Calculated properties

DFT-PBEsol run on Ti₃Nb₃Ge₄ (C2), Ge-site Al (Al_Ge) (site 1 of 3), site fraction 1/12 finished: substitution energy E_sub = 0.88 eV